formula, space group, case, theory, remark, result, observed
Sc6MoAs2, P-62m, "(10-10) facet, 18.8 Å slab", r2SCAN+SOC, -, work function 2.8 eV, -
InAlPSb, P3m1, -, GGA-PBEsol, -, shear modulus (Hill average) 26.06 GPa; Young's modulus (Hill average) 67.88 GPa; elastic constant C11 92.49 GPa; elastic constant C12 42.45 GPa; elastic constant C13 32.08 GPa; elastic constant C33 118.3 GPa, -
AgAlSe2, P-4m2, "point defect Cd_Ag, 1 in every 8 substituted", GGA-PBEsol, -, substitution energy 0.5 eV, -
Zr2Pd2AlSb, I-42d, -, SevenNet-l3i5 (machine-learned potential), -, formation energy -0.8 eV/atom, -
NaIn2GaI4, P2/m, "neutral point defect V_Na, supercell size: 32 atoms, reference: pure elements", r²SCAN, doubtful: it includes the strain energy of another functional's geometry, formation energy 2.4 eV, -
α-quartz GeO2, P3121, "Mo substituting for Ge, 1 in 9", HSE, -, computed widest gap near the Fermi level 3.173 eV; computed gap between filled and empty levels 2.141 eV; net spin moment of the cell 2 μB, "undoped GeO2 (hexagonal, quartz type, P3121): band gap 6.6 eV"
MgZr3Ti2, P4/mmm, -, GGA-PBEsol, -, elastic constant C33 125.9 GPa; elastic constant C44 50.81 GPa; Poisson's ratio (Hill average) 0.291; longitudinal speed of sound in a polycrystal 5.057 km/s; transverse speed of sound in a polycrystal 2.747 km/s; elastic Debye temperature 333.6 K, -
Ba2HgP2, Cmc2_1, -, r²SCAN, -, volume 31 Å³/atom, -
Co2Al3, I4/mmm, "neutral point defect V_Co, 25-atom simulation cell, Al-rich chemical potentials", PET-OMat-S (machine-learned potential), -, formation energy -0.2 eV, -
TaFeGe, P-62m, -, r²SCAN, -, lowest optical phonon at the zone centre (negative if imaginary) -66.78 cm⁻¹, -
Fe2Co3, R-3m, -, optPBE-vdW, not the ground state, density of states within about 0.2 eV of the Fermi level 1.357 states/eV per atom; spin polarisation near the Fermi level -12.73 %; largest spin moment on one atom 1.842 μB, -
CoAu2Cu3Sn6, P3m1, "point defect Cd_Cu (next to 1 Co, 1 Cu and 6 Sn), 1 in every 9 substituted", r2SCAN+rVV10, -, density of states within about 0.4 eV of the Fermi level 0.418 states/eV per atom, -
Ta7Mo, Pmmm, "point defect W_Ta (site 4 of 5), 1 in every 28 substituted", r2SCAN+SOC, -, density of states within about 0.4 eV of the Fermi level 1.099 states/eV per atom, -
Hf5Ga2Sb, Fmmm, -, rev-vdW-DF2, -, density of states within about 0.4 eV of the Fermi level 1.003 states/eV per atom, -
Tl3SeF, P21/m, "(010) surface, 4.2 Å film", GGA-PBEsol, -, surface energy 0.1 J/m2, -
Cd3SSe2, P3m1, "neutral point defect V_Se (site 1 of 4), 36 atoms/cell", r²SCAN, -, mean outward shift of the defect site's first shell of neighbours -0.499 Å; largest shift of a host atom 0.775 Å, -
MgPtIn, -, "(100) film, about 14 Å thick, with Ga for the outermost In", r²SCAN, -, computed band gap 0.0 eV, -
VSbO5, C2/c, -, r²SCAN, -, lattice constant a 7.100 Å; lattice constant b 8.627 Å; lattice constant c 7.206 Å, -
GdNi4As2, P4_2/mnm, "(100) facet, 3.6 Å slab", PBEsol+DMFT, -, largest lasting moment of a d shell in the paramagnet 0.265 μB; largest instantaneous moment of a d shell 1.005 μB; mass enhancement of the quasiparticles 1.708, -
Na4In4As3P, P1, -, SevenNet-l3i5 (machine-learned potential), -, transverse speed of sound in a polycrystal 1.561 km/s; elastic Debye temperature 171.9 K, -
alpha-SnO, P4/nmm, -, r2SCAN+rVV10, -, lattice constant a 3.793 Å; lattice constant c 4.761 Å, "a = 3.8, c = 4.82 Å (B10 or B11 type)"
GaAl3P2As2, Cmm2, "neutral point defect V_P, supercell size: 32 atoms, reference: pure elements", GGA-PBEsol, doubtful, formation energy 3.9 eV, -
Ta5Ru6Cu, Immm, "(001) facet, 13.1 Å slab", r²SCAN, -, work function 4.9 eV, -
Y2Pd4InGe3, C222, "point defect Ta_Y, 1 in every 6 substituted", r²SCAN, -, density of states within about 0.4 eV of the Fermi level 0.505 states/eV per atom, -
LuF3, Pm-3m, "point defect O_F, 1 in every 24 substituted", r²SCAN, -, computed widest gap near the Fermi level 5.546 eV; computed gap between filled and empty levels 0.000 eV, -
MnPt3O8, -, "neutral O vacancy (next to 1 Mn and 2 Pt) in a sheet, 36-atom cell, from the pure elements", r2SCAN+rVV10, not the ground state, formation energy 2.6 eV, -
NbAu2Zn3, P4/mmm, -, GGA-PBEsol, -, formation energy -0.2 eV/atom, -
WSi2C3, P3m1, "neutral point defect H_i, supercell size: 24 atoms, reference: pure elements", SevenNet-l3i5 (machine-learned potential), -, formation energy 0.6 eV, -
Pb3SnS2Se2, P4/mmm, "(110) facet, 11.9 Å slab", HSE, -, computed band gap 1.7 eV, -
Y2CuAs2, -, "(11-20) film, thickness t ≈ 8 Å (ordered-cell indices), Li substitution at the outermost Cu sites", GGA-PBEsol, -, mean distance to the nearest neighbour 2.609 Å; height between the outermost atoms 7.466 Å; distance from a replaced site to the nearest atom of the rest of the film 2.431 Å, -
Hf2SnSe4Te2, P3m1, -, DFT-LDA, -, density of states within about 0.4 eV of the Fermi level 0.222 states/eV per atom, -
Ga4AlAs2Sb3, Cm, "neutral Sb vacancy (next to 4 Ga), 30-atom cell, from the pure elements", PBEsol+D3(BJ), doubtful: it includes the strain energy of another functional's geometry, formation energy 3.1 eV, -